Calculated properties

Within MVS, a neutral Hf-on-Al antisite defect (site 3 of 4) in ScHf2Al9 in #123 (supercell of 24 atoms) is found to have a N(E) within ~0.4 eV of EF of 0.319 states/eV per atom.
Within r2SCAN+rVV10, a neutral Ti-on-Mo antisite defect (site 2 of 3) in TiMo3Te8 in #25 (supercell of 24 atoms) is found to have a N(E) within ~0.4 eV of EF of 0.656 states/eV per atom.
CaAg2Ga2 in #139 was studied in PBEsol, where its N(E) within ~0.4 eV of EF equals 0.480 states/eV per atom.
a (11-20)-oriented ordered Cd0.4Zn0.6S0.4Se0.6 surface in #160 (slab thickness = 6.0 Å) was studied in r2SCAN+D4, where its ionization potential (IP) equals 5.98 eV.
Within r²SCAN, the (101) surface of Hf4CoP in P4/mcc (6.1 Å film) is found to have a calculated energy gap of 0.00 eV.
a (11-20)-oriented ordered Mg0.25Cd0.25Zn0.5Te surface in #156 (slab thickness = 6.6 Å) was studied in PBEsol, where its electron affinity equals 3.45 eV.
La5In3 in #140 was studied in PET-MAD-S 1.6 (machine-learned potential), where its frequency of the lowest Γ-point optical mode (negative values denote imaginary frequencies) equals -36.10 cm^-1.
A neutral Cu vacancy in NbRhCu4 in #216 (supercell of 24 atoms) was studied in PBEsol, where its N(E) within ~0.4 eV of EF equals 0.443 states/eV per atom.